Task: estimate the DFT-HSE06 result for lanthanum yttrium tantalum oxide (LaYTa$_{2}$O$_{8}$) [P2/c] (2 + 2 superlattice).
Answer: average bond length from Y to its 8 closest atoms 2.420 Å and average bond length from La to its 8 closest atoms 2.482 Å